Calculated properties

[MACE-MPA-0 (machine-learned potential)] ordered PbSe0.5Te0.5 (space group P4mm), uniaxial [001] strain of +1%: energy relative to the unstrained cell = 0.573 meV/atom, uniaxial stress, positive in tension = 0.538 GPa
[GFN1-xTB (tight binding)] InAl2P3 (space group P3m1), sheared by +2.4% between the [0001] and [1-100] axes: energy relative to the unstrained cell = 1.127 meV/atom, shear stress = 0.646 GPa
[MACE-MPA-0 (machine-learned potential)] RuCo2NiSi8 (space group R3m), uniaxial [1-100] strain of -3%: energy relative to the unstrained cell = 3.964 meV/atom, uniaxial stress, positive in tension = -3.193 GPa
[GFN1-xTB (tight binding)] ordered WS1.75Se0.25 (space group P3m1), (0001) biaxial strain, ε_∥ = +2.4%, ε_⊥ = 0: energy relative to the unstrained cell = 14.17 meV/atom, mean in-plane stress, positive in tension = 5.225 GPa
[DFT (r2SCAN)] Sn2ZnO3 (space group C2/m), +1% biaxial strain in the (001) plane: energy relative to the unstrained cell = 1.396 meV/atom, mean in-plane stress, positive in tension = 1.586 GPa
[SevenNet-l3i5 (machine-learned potential)] ordered Ga0.75Al0.25N (space group Pm), (001) biaxial strain, ε_∥ = -3%, ε_⊥ = 0: energy relative to the unstrained cell = 28.95 meV/atom, mean in-plane stress, positive in tension = -14.41 GPa
[MS2] InAl2GaPAs3 (space group Pm), (001) plane strained biaxially by +1.5%: energy relative to the unstrained cell = 4.950 meV/atom, mean in-plane stress, positive in tension = 2.232 GPa
[DFT-PBEsol] HfTiS2Se2, 2D sheet, +1% in-plane biaxial strain: energy relative to the unstrained cell = 1.655 meV/atom, mean in-plane stress, positive in tension = 0.843 N/m
[GFN1-xTB (tight binding)] ordered MoS1.25Se0.75 (space group P3m1), (0001) plane strained biaxially by +2% (remark: doubtful: it relaxed to a cell whose proportions differ from the given one's by over 8%): energy relative to the unstrained cell = 7.905 meV/atom, mean in-plane stress, positive in tension = 3.265 GPa
[DFT-PBE] sodium tetrafluoroaurate(III) (space group I4/mcm), (110) plane strained biaxially by +2%: energy relative to the unstrained cell = 2.116 meV/atom, mean in-plane stress, positive in tension = 1.145 GPa
[PET-OMAD-S (machine-learned potential)] TaNb2AsO10 (space group Pm), -1% uniaxial strain along [010]: energy relative to the unstrained cell = 0.853 meV/atom, uniaxial stress, positive in tension = -2.060 GPa
[DFT-PBE] wurtzite magnesium telluride, (0001) plane strained biaxially by -1.5%: energy relative to the unstrained cell = 3.060 meV/atom, mean in-plane stress, positive in tension = -0.934 GPa